First-principles data

Q: What does r²SCAN give for the (001) surface of Cu2CdSiSeS3 in Cm (ending in half a plane of Cu over SeS, from the bulk band edges)?
A: The electron affinity is 3.59 eV.

Q: What does r²SCAN give for the (101̄0) face of La₃WO₆(BO₃) in P6₃, #173 (terminated by 2 O, with O beneath, from the bulk band edges)?
A: The electron affinity is 3.44 eV.

Q: What does HSE give for the (121) face of Sr₂MnTeO₆ in I4/m, #87 (terminated by half a layer of Te, with SrO beneath, from the bulk band edges)?
A: The electron affinity is 1.72 eV.

Q: What does HSE give for the (110) face of MgHgCd₂S₄ in I4̄2m, #121 (MgHgS₂-terminated, with Cd₂S₂ beneath, from the bulk band edges)?
A: The electron affinity is 4.45 eV.